Task: estimate the PBEsol result for trigonal Sc3Al2InN6 in P31m.
Answer: ρ 4.146 g/cm³, average nearest-neighbor distance ⟨d_NN⟩ 1.978 angstrom, unit cell dimension a 5.897 angstrom, c 5.156 angstrom and ⟨d_NN⟩ (Sc site, 4-fold coordination) 2.067 angstrom

Task: estimate the PBE+D3(BJ) result for monoclinic ScSb3Se2Te4 in Pm.
Answer: ρ 6.182 g/cm³, average nearest-neighbor distance ⟨d_NN⟩ 2.869 angstrom, unit cell dimension a 7.216 angstrom, b-axis length 4.132 angstrom, c 10.02 angstrom and lattice parameter β (conventional cell) 104.2 deg

Q: What does PBEsol give for orthorhombic FeCoMnNi in Pmmm?
A: The ρ is 9.146 g/cm³, the average nearest-neighbor distance ⟨d_NN⟩ is 2.443 angstrom, the unit cell dimension a is 3.453 angstrom, the b-axis length is 3.456 angstrom, the c is 3.475 angstrom and the ⟨d_NN⟩ (Mn site, 12-fold coordination) is 2.448 angstrom.

Task: estimate the PBEsol result for hexagonal SbTe in P63/mmc (starting from the wurtzite structure).
Answer: ρ 5.551 g/cm³, average nearest-neighbor distance ⟨d_NN⟩ 3.036 angstrom, unit cell dimension a 5.259 angstrom, c 6.229 angstrom and closest interatomic contact involving antimony 3.036 angstrom

Q: What does r2SCAN give for monoclinic HfNbO4 in P21?
A: The ρ is 8.339 g/cm³, the average nearest-neighbor distance ⟨d_NN⟩ is 2.062 angstrom, the unit cell dimension a is 5.057 angstrom, the b-axis length is 5.084 angstrom, the c is 5.298 angstrom and the lattice parameter β (conventional cell) is 101.4 deg.

Q: What does PBEsol give for cubic Nb4Co7Ge6 in Im-3m?
A: The ρ is 9.049 g/cm³, the average nearest-neighbor distance ⟨d_NN⟩ is 2.464 angstrom, the unit cell dimension a is 7.650 angstrom and the ⟨d_NN⟩ (Nb site, 12-fold coordination) is 2.726 angstrom.

Q: What does PBEsol give for wurtzite zinc telluride?
A: The ρ is 5.739 g/cm³, the average nearest-neighbor distance ⟨d_NN⟩ is 2.626 angstrom, the unit cell dimension a is 4.279 angstrom, the c is 7.043 angstrom and the ⟨d_NN⟩ (Zn site, 4-fold coordination) is 2.627 angstrom.
In the lab, it shows a = 4.31, c = 7.09 Å (hexagonal high-temperature form, high-temperature form, above 430 C). In the lab, ZnTe (F-43m) shows a density of 5.636 g/cm³ (300 K).

Task: estimate the PBE result for hexagonal ZrCo3P2 in P6/mmm.
Answer: ρ 7.319 g/cm³, average nearest-neighbor distance ⟨d_NN⟩ 2.356 angstrom, unit cell dimension a 5.013 angstrom, c 3.440 angstrom and ⟨d_NN⟩ (Zr site, 18-fold coordination) 2.991 angstrom

Task: estimate the PBE result for cubic tricobalt tetraoxide ((001)-plane biaxial strain: -4.5%).
Answer: ρ 6.305 g/cm³, average nearest-neighbor distance ⟨d_NN⟩ 1.891 angstrom, minimum first-shell distance around Co 1.889 angstrom, distance from Co to its farthest first-shell neighbor 1.944 angstrom and strain perpendicular to the (001) plane 4.910 %
When unstrained Co3O4 (cubic, Fd-3m) is measured, the density is 6.07 g/cm³ (298 K).

Q: What does r2SCAN give for monoclinic HfTaN2 in C2?
A: The ρ is 14.47 g/cm³, the average nearest-neighbor distance ⟨d_NN⟩ is 2.181 angstrom, the unit cell dimension a is 10.86 angstrom, the b-axis length is 6.405 angstrom, the c is 5.435 angstrom and the lattice parameter β (conventional cell) is 109.8 deg.

Q: What does PBE give for monoclinic ordered Sc0.25Ga0.5Al0.25N in Cm?
A: The ρ is 5.568 g/cm³, the average nearest-neighbor distance ⟨d_NN⟩ is 2.062 angstrom, the unit cell dimension a is 12.91 angstrom, the b-axis length is 4.366 angstrom, the c is 8.489 angstrom and the lattice parameter β (conventional cell) is 90.03 deg.

Task: estimate the r2SCAN result for CaMgNH in I-4m2.
Answer: ρ 2.469 g/cm³, average nearest-neighbor distance ⟨d_NN⟩ 2.248 angstrom, unit cell dimension a 4.640 angstrom, c 9.920 angstrom and ⟨d_NN⟩ (H site, 4-fold coordination) 2.337 angstrom

Q: What does PBE+D3(BJ) give for rhombohedral SbNbC2 in R3m?
A: The ρ is 5.529 g/cm³, the average nearest-neighbor distance ⟨d_NN⟩ is 2.093 angstrom, the unit cell dimension a is 3.389 angstrom, the c is 21.62 angstrom and the ⟨d_NN⟩ (Nb site, 4-fold coordination) is 2.046 angstrom.

Q: What does PBE give for LaAg2In in Fm-3m (+0.75% biaxial strain in the (110) plane)?
A: The ρ is 8.128 g/cm³, the average nearest-neighbor distance ⟨d_NN⟩ is 3.124 angstrom, the minimum first-shell distance around La is 3.144 angstrom, the distance from La to its farthest first-shell neighbor is 3.150 angstrom and the strain perpendicular to the (110) plane is -0.814 %.

Task: estimate the PBE result for YScGaN3 in Pmmm.
Answer: ρ 5.568 g/cm³, average nearest-neighbor distance ⟨d_NN⟩ 2.248 angstrom, unit cell dimension a 3.238 angstrom, b-axis length 4.704 angstrom, c 9.617 angstrom and ⟨d_NN⟩ (Ga site, 6-fold coordination) 2.270 angstrom

Task: estimate the rev-vdW-DF2 result for trigonal Ge2SbGaTe5 in P3m1 (P3m1 site ordering, fraction of unlike pairs = 10%).
Answer: ρ 6.296 g/cm³, average nearest-neighbor distance ⟨d_NN⟩ 2.893 angstrom, unit cell dimension a 4.164 angstrom and c 34.25 angstrom